Computed values

Ga atom dissolved interstitially in amorphous Ti42C17N41, relaxed from the largest voids, mean over sites | r2SCAN meta-GGA (remark: a learned potential made the glass) | Bader charge of Ga (at rest): 0.79 e | Bader volume of Ga (at rest): 14.0 Å³ | magnetic moment of Ga (at rest): 0.0 μB | distance from Ga to its nearest atom (at rest): 2.01 Å